{"compound": "monoclinic Tl2Ag2HfTe4", "space_group": "C2/m, No. 12", "method": "hybrid DFT (HSE06)", "magnetic moment [μB per atom]": 0.00}
{"compound": "InSn2S4", "space_group": "Cmmm", "method": "DFT (r2SCAN)", "magnetic moment [μB per atom]": 0.00}
{"compound": "AlB2-type CaGa2", "space_group": "P6/mmm", "method": "DFT (r2SCAN)", "magnetic moment [μB per atom]": 0.00}
{"compound": "monoclinic K2Sb3Te6", "space_group": "C2/m, No. 12", "method": "r2SCAN+rVV10", "magnetic moment [μB per atom]": 0.00}
{"compound": "CoBe2", "space_group": "Cmcm", "method": "DFT (r2SCAN)", "magnetic moment [μB per atom]": 0.00}
{"compound": "cubic antiperovskite K3OI", "method": "DFT (r2SCAN)", "magnetic moment [μB per atom]": 0.00}
{"compound": "Re7B3", "space_group": "P63mc", "method": "DFT (r2SCAN)", "magnetic moment [μB per atom]": 0.00}
{"compound": "Ti3TeS5", "space_group": "P3m1", "method": "r2SCAN+rVV10", "magnetic moment [μB per atom]": 0.00}
{"compound": "hexagonal Ca3SiO5", "space_group": "P63mc, No. 186", "method": "DFT (r2SCAN)", "magnetic moment [μB per atom]": 0.00}
{"compound": "hexagonal Ti10In3Sb3", "space_group": "P-62m, No. 189", "method": "DFT (r2SCAN)", "magnetic moment [μB per atom]": 0.00}
{"compound": "monoclinic HgIn4Te3", "space_group": "C2/m, No. 12", "method": "DFT (r2SCAN)", "magnetic moment [μB per atom]": 0.00}
{"compound": "Cs4BaV6O18", "space_group": "R3c", "method": "r2SCAN+U", "magnetic moment [μB per atom]": 0.00}
{"compound": "rhombohedral CdZnSeS", "space_group": "R3m, No. 160", "method": "hybrid DFT (HSE06)", "magnetic moment [μB per atom]": 0.00}
{"compound": "ZrTi3C4", "space_group": "Cmmm", "method": "DFT (r2SCAN)", "magnetic moment [μB per atom]": 0.00}
{"compound": "LiNO3", "space_group": "R-3c", "method": "r2SCAN+rVV10", "magnetic moment [μB per atom]": 0.00}
{"compound": "monoclinic Ti2TaC2", "space_group": "C2/c, No. 15", "method": "DFT (r2SCAN)", "magnetic moment [μB per atom]": 0.00}
{"compound": "orthorhombic Sr2Pd3Bi5", "space_group": "Ibam, No. 72", "method": "r2SCAN+rVV10", "magnetic moment [μB per atom]": 0.00}
{"compound": "rhombohedral TlZnGaO4", "space_group": "R3m, No. 160", "method": "DFT (r2SCAN)", "magnetic moment [μB per atom]": 0.00}
{"compound": "TlTeI3", "space_group": "P21/c", "method": "hybrid DFT (HSE06)", "magnetic moment [μB per atom]": 0.00}
{"compound": "BaSn2P2", "space_group": "R-3m", "method": "hybrid DFT (HSE06)", "magnetic moment [μB per atom]": 0.00}
{"compound": "tetragonal Cu2BeSnS4", "space_group": "I-4, No. 82", "method": "r2SCAN+rVV10", "magnetic moment [μB per atom]": 0.00}
{"compound": "tetragonal Ca10Bi4O3", "space_group": "I4/mmm, No. 139", "method": "r2SCAN+rVV10", "magnetic moment [μB per atom]": 0.00}
{"compound": "tetragonal Sr2Pd7ZnP3", "space_group": "I-4m2, No. 119", "method": "DFT (r2SCAN)", "magnetic moment [μB per atom]": 0.00}
{"compound": "tetragonal Ca4Te3Se", "space_group": "P-4m2, No. 115", "method": "r2SCAN+rVV10", "magnetic moment [μB per atom]": 0.00}